Computed values

compound & space group & case & method & remark & result \\
\hline
MnFe4(001) surface & I4/mmm & t_film = 14.0 Å & PBEsol & - & total magnetic moment per atom 2.06 μB per atom \\
In5Ga2Te5Se2 & P1 & - & PBEsol & - & electronic DOS in a window of about ±0.4 eV centered on the Fermi energy 0.415 states/eV per atom \\
NiSiO3 & C2/c & (001) surface, 4.9 Å film & BEEF-vdW & - & largest on-site spin moment 1.618 μ_B \\
RbCl2F & P4/mmm & neutral Cl vacancy defect, vs. pure elements, 32 atoms/cell & LDA & doubtful: it includes the strain energy of another functional's geometry & ΔEf 1.72 eV \\
Th3N4 & R-3m & neutral Th vacancy (4-fold site), 28-atom cell, N-rich & HSE06 & doubtful: it includes the strain energy of another functional's geometry & ΔEf 9.52 eV \\
ThTl2F6 & P-62m & neutral F vacancy (1-fold site), 27-atom cell & r2SCAN & - & net spin magnetic moment per cell 1 μ_B; largest on-site spin moment 0.063 μ_B \\
LuAlF6 & Fm-3m & - & PBEsol+D3(BJ) & - & electron effective mass 0.55 m₀ \\
ZrSnS2Se2 & P3m1 & Sb substituting for S (next to 3 Zr), 1 in 8 & PET-OMAD-S+D3(BJ) (machine-learned potential) & - & substitution energy E_sub 2.68 eV \\